First-principles data

NH₂ adlayer on Al-terminated NiAl(100), 1.0 nm² cell; optB88-vdW//rev-vdW-DF2 (remark: not checked against measurements); mean formation energy per adsorbate (1.0 per nm², against NH3(g) and H2(g)) -1.84 eV; mean formation energy per adsorbate (4.0 per nm², against NH3(g) and H2(g)) -1.64 eV; mean formation energy per adsorbate (6.0 per nm², against NH3(g) and H2(g)) -1.49 eV; mean formation energy per adsorbate (8.0 per nm², against NH3(g) and H2(g)) -1.37 eV; mean formation energy per adsorbate (10.0 per nm², against NH3(g) and H2(g)) -1.25 eV; mean formation energy per adsorbate (12.1 per nm², against NH3(g) and H2(g)) -1.15 eV